Computed values

PBEsol on rescaled r2SCAN geometries gives an additional Cl atom in a-Ru50Ta50 (mean over cells, most stable site half filled in equilibrium with ideal Cl2 gas) (remark: not checked against measurements; a site's energy may be too low, if the glass itself settled; a learned potential made the glass) a decimal logarithm of the gas-phase pressure in bar at 25 °C of 28.9, a decimal logarithm of the gas-phase pressure in bar at 100 °C of 24.9 and a decimal logarithm of the gas-phase pressure in bar at 400 °C of 17.8. RPBE on rescaled r2SCAN geometries gives an additional N atom in a-Ta36Si14N50 (mean over cells, most stable site half filled in equilibrium with ideal N2 gas) (remark: not checked against measurements; the glass itself settled at a site, which makes this unsure; a cell of the glass isn't fully settled; a learned potential made the glass) a decimal logarithm of the gas-phase pressure in bar at 25 °C of -29.1, a decimal logarithm of the gas-phase pressure in bar at 100 °C of -21.4 and a decimal logarithm of the gas-phase pressure in bar at 400 °C of -7.7.